We ran BLYP on Co<sub>3</sub>Pd (C2/m, monoclinic) (cell parameters taken from Co<sub>3</sub>Cu) and found that its net magnetization is 1.35 μ_B/atom.

When Y<sub>2</sub>FeAlO<sub>6</sub> (Fm-3m, cubic) (at 10 GPa) is calculated with PBE+U, the net magnetization is 0.50 μ_B/atom.

When rhombohedral BFO (at 15 GPa) is calculated with DFT (PBE), the net magnetization is 0.00 μ_B/atom. Experimentally, BiFeO3 (perovskite) has a saturation moment per atom of 0.01 μB (in a saturating field, 5 K, weak ferromagnetism of canted antiferromagnet, epitaxial film, SQUID magnetometry).

We ran rVV10 on MnCoNiSi (F-43m, cubic) and found that its net magnetization is 1.14 μ_B/atom.

When FeS (R-3m) is calculated with DFT (PBEsol), the net magnetization is 0.00 μ_B/atom.

We ran HSE06 hybrid DFT on a 2D sheet of Fe<sub>2</sub>AsI (uniaxial ΔL/L<sub>0</sub> = +1% along the in-plane direction orthogonal to a shortest lattice vector) and found that its net magnetization is 1.64 μ_B/atom.

When NaIn<sub>2</sub>CrF<sub>6</sub> (Fm-3m, cubic) is calculated with PBE+U, the net magnetization is 0.30 μ_B/atom.

When CrFeAs (P-62m, hexagonal) is calculated with AM05 (remark: not the ground state), the net magnetization is 0.68 μ_B/atom.